Calculated properties

ordered RhGe$_{0.5}$Si$_{0.5}$Te (P2$_{1}$) by HSEsol => average volume per atom 19 Å³ per atom
Ba3Ga2Ge4 (Cmcm) by r2SCAN => E$_{form}$ -0.6 eV per atom